Simulation summary

| Formula | Theory | Remark | Result |
|---|---|---|---|
| an O vacancy holding one H in amorphous Sn-Zn oxide (Sn:Zn = 1:2) | HSE | a learned potential made the glass; not checked against measurements; the RPA puts such levels lower in energy; some of its traps are shallow in r2SCAN, and may ionise in a larger cell | site-to-site variation (standard deviation) of the +1/-1 defect level 0.35 eV; standard deviation among sites of the charge-state transition level (+1/-1), after any energetically downhill hop in either charge state 0.31 eV |
| Cl on O's site in amorphous Ga-Zn oxide (Ga:Zn = 2:1) | DD-PBE0 | a learned potential made the glass; not checked against measurements; some of its traps are shallow in r2SCAN, and may ionise in a larger cell | site-to-site variation (standard deviation) of the +1/-1 defect level 0.36 eV |
| O vacancy in amorphous In2O3 (in cells of 150 atoms) | HISS | a learned potential made the glass; not checked against measurements; leaves out sites that trap nothing; some of its traps are shallow in r2SCAN, and may ionise in a larger cell | site-to-site variation (standard deviation) of the +2/0 defect level 0.30 eV; standard deviation among sites of the charge-state transition level (+2/0), after any energetically downhill hop in either charge state 0.20 eV |
| H_i in a-In-Sn-Zn-O (In:Sn:Zn = 1:1:1) | r²SCAN | a learned potential made the glass; not checked against measurements; the RPA puts such levels lower in energy | standard deviation of ε(+1/-1) across sites (hydride only for q = -1) 0.25 eV |
| oxygen vacancy in amorphous mixed In–Sn oxide, metal ratio In:Sn = 1:1 | HSE | a learned potential made the glass; not checked against measurements; the RPA puts such levels lower in energy; some of its traps are shallow in r2SCAN, and may ionise in a larger cell | site-to-site variation (standard deviation) of the +2/0 defect level 0.37 eV; standard deviation among sites of the charge-state transition level (+2/0), after any energetically downhill hop in either charge state 0.23 eV; standard deviation over sites of the +2/0 transition level, both charges at one site 0.27 eV |
| H_i in a-Al-Sn-Zn-O (Al:Sn:Zn = 1:2:4) | HSE | a learned potential made the glass; not checked against measurements; the RPA puts such levels lower in energy; some of its traps are shallow in r2SCAN, and may ionise in a larger cell | site-to-site variation (standard deviation) of the +1/-1 defect level 0.23 eV; standard deviation among sites of the charge-state transition level (+1/-1), after any energetically downhill hop in either charge state 0.28 eV |
| F_O defect in a-In-Zn-O (In/Zn = 1/3) | HSE06 (relaxed in HSE06) | a learned potential made the glass; not checked against measurements; some sites trap no further electrons; some of its traps are shallow in r2SCAN, and may ionise in a larger cell | site-to-site variation (standard deviation) of the +1/-1 defect level 0.38 eV |